Computed values

| Compound | Symmetry | Case | Theory | Result |
|---|---|---|---|---|
| Na12CaO7 | No. 148 | - | r²SCAN+rVV10 | E_form -1.45 eV per atom |
| RuAl2 | No. 139 | - | r²SCAN | E_form -0.75 eV per atom |
| (010) Ba4Ga2O7 surface | No. 14 | - | r²SCAN | γ_surf 0.83 J m⁻² |
| (110) CaIn2O4 surface | No. 91 | - | r²SCAN | γ_surf 1.08 J m⁻² |
| Ba2TiO3(O2) | No. 19 | - | r²SCAN | bulk modulus 68 GPa |
| (10-10) Ni18SiSb17 surface | No. 189 | - | PET-MAD | adsorption energy of intact H2 from a machine-learned potential, with geometries optimized by the same potential -0.26 eV |
| Na5Al32Ge4 | P-4m2 | - | r²SCAN+rVV10 | volume per atom 17.8 Å3/atom |
| ReAu3AlSi | No. 129 | - | r²SCAN | E_form -0.28 eV per atom |
| Ti9CdTlB16 | No. 156 | - | r²SCAN | crystallographic density D_x 5.76 g cm⁻³; E_hull (compound itself excluded from the hull) 28 meV per atom; cohesive energy (E_coh) 6.32 eV per atom; density of states at the Fermi level 0.24 per eV per atom |
| Fe2Co | P-3m1 | (21-32) surface | r²SCAN | γ_surf 2.87 J m⁻² |
| LaTaO4 | No. 60 | - | r²SCAN | crystallographic density D_x 7.15 g cm⁻³; cohesive energy (E_coh) 7.39 eV per atom |
| (110) beta-Mn-type Mo3Al2C surface | - | - | r²SCAN | work function Φ 4.35 eV |
| CaSiAs2 | No. 122 | - | HSE06 with spin-orbit coupling where it matters, averaged at 300 K, over all directions | direction-averaged hole mass from HSE06 0.32 m0 |
| PbUO4 | Pbcm | - | HSE06+D3 | volume per atom 14.8 Å3/atom |
| CsGaAs4 | No. 62 | - | r²SCAN+rVV10 | magnetic moment 0.00 μB per atom |
| Mn4SiSb2 | I4/mcm | - | r²SCAN | volume per atom 17.6 Å3/atom |